Q: What does HSE06 + spin-orbit coupling give for electrons in the conduction band of scandium niobium oxide (ScNbO4) in #12?
A: The highest power factor over relaxation time (300 K) is 4.9 ×10¹⁰ W/(m K² s), the highest power factor over relaxation time (600 K) is 14 ×10¹⁰ W/(m K² s) and the highest power factor over relaxation time (900 K) is 22 ×10¹⁰ W/(m K² s).

Q: What does r²SCAN give for tantalum rhodium germanide (TaRhGe) in #216?
A: The rms displacement along one axis at 298 K (Ta) is 0.056 Å, the rms displacement along one axis at 298 K (Rh) is 0.058 Å and the rms displacement along one axis at 298 K (Ge) is 0.065 Å.

Q: What does r²SCAN give for Ti2Pt2AlSb in I-42d (at 600 K)?
A: The cubic forces at classical thermal displacements percent of harmonic is 20, the four phonon percent of heat carrying phonons scattering is 5 and the tunnelling percent of conductivity is 3.

Task: estimate the r²SCAN result for yttrium nickel boride (YNiB4) in #139.
Answer: highest phonon energy 140 meV